Computed values

## splitting of CHCHCCHCHCHC* into CHCCHCHCHC* and CH* on the (010) face of NiSi terminated by nickel and silicon (b the shortest axis, c the longest)
harmonic transition-state theory on RPBE//rev-vdW-DF2 results
remark: the surface itself rearranges; the barrier may be too low, as DFT didn't follow the whole path
log10(kf/s⁻¹) at 200 °C: 1.5
log10(kf/s⁻¹) at 300 °C: 3.6
log10(kf/s⁻¹) at 400 °C: 5.1
log10 of the backward rate constant in site⁻¹ s⁻¹ at 300 °C and unit coverages: 5.7